LAK predicts that wurtzite AlN (space group P63mc) (-1% biaxial strain in the (0001) plane) has a hole conductivity effective mass (directional harmonic mean) of 0.722 m0, an E_strain of 3.648 meV/atom and a direction-averaged in-plane stress σ_ip (positive for tension) of -5.227 GPa.

DFT (LDA) predicts that the calcium magnesium antimonide CaMg2Sb2 (space group #164) (at 3 GPa) has a hole conductivity effective mass (directional harmonic mean) of 0.209 m0.

DFT (LDA) gives InAl2P2As (space group I-4m2) (on the lattice of InAl2P2Sb) a hole conductivity effective mass (directional harmonic mean) of 0.204 m0.

PBEsol+D3 gives GaBP2 (space group #156) (remark: doubtful: the gap is so narrow that the bands may be inverted) a hole conductivity effective mass (directional harmonic mean) of 0.325 m0.

DFT-PBE predicts that cubic Rb2S (remark: doubtful) has a hole conductivity effective mass (directional harmonic mean) of 2.822 m0.

DFT-PBEsol predicts that rhombohedral perovskite KNbO3 (at 6 GPa) (remark: doubtful) has a hole conductivity effective mass (directional harmonic mean) of 1.420 m0.

DFT-PBE gives the magnesium cadmium mercury sulfide MgCdHgS3 (space group #156) a hole conductivity effective mass (directional harmonic mean) of 0.279 m0.

DFT (r2SCAN) gives MgGeN2 (space group P3m1) (+3% biaxial strain in the (0001) plane) (remark: doubtful: the gap is so narrow that the bands may be inverted) a hole conductivity effective mass (directional harmonic mean) of 0.340 m0.

Measurements on SiC (F-43m) find a hole mass of 0.45 m_e (3C). DFT (r2SCAN) predicts that beta-SiC has a hole conductivity effective mass (directional harmonic mean) of 0.467 m0.

DFT-PBEsol predicts that cristobalite-type BPO4 (at 1.5 GPa) (remark: doubtful) has a hole conductivity effective mass (directional harmonic mean) of 2.362 m0.

DFT (r2SCAN) predicts that Rb2PtSi2 (space group P-3m1) (remark: doubtful: the gap is so narrow that the bands may be inverted) has a hole conductivity effective mass (directional harmonic mean) of 0.335 m0.

DFT-PBE predicts that the calcium magnesium arsenide CaMg2As2 (space group #164) has a hole conductivity effective mass (directional harmonic mean) of 0.239 m0.